DFT results

Crystal, Space group, System, Functional, Work function [eV]
Ca2 N5 W2 (001), C2/m, 22.8 Å thick film, optB88-vdW, 3.16
Mo2 Pt1 Ti3 (110), P4/mmm, 8.9 Å thick film, BEEF-vdW, 4.51
Mg3 Pd1 Zn1, -, "film, in (110) orientation,, about 9 Å thick, orientation given in the ordered crystal's axes, with aluminum in place of the outermost magnesium", DFT-HSE06, 3.90
Pd4AuCu, -, "(110) film, about 12 Å thick, with Ag for the outermost Au", DFT-PBEsol, 5.09
Nb3TiC2Ge2, P3m1, "(11-20) surface, 7.9 Å film", r²SCAN+SOC, 3.94
Ir1 Ru2 Sc3, -, "film, in (10-10) orientation,, thickness ≈ 8 Å, indexed as {211} in the underlying cubic cell, Rh substituted for the outermost Ir", DFT-HSE06, 3.58
Ni1 Ti1 (010), Pnma, 4.1 Å thick film, DFT (LDA), 4.12
In1 Ta3 (110), P4/mmm, 12.1 Å thick film, DFT-PBEsol, 4.83
Au1 Sr2 (001), Pnnm, 6.7 Å thick film, DFT-HSE06, 2.71
Ca2 Cu9 Sc1 (100), C2/m, 12.2 Å thick film, vdW-DF2, 3.61
Lu1 Pb2 (101), I4/mmm, 3.6 Å thick film, DFT-r2SCAN, 4.07
Ag2 Ca1 F8 Zn1 (010), C2/m, 3.4 Å thick film, r²SCAN+D3(BJ), 7.76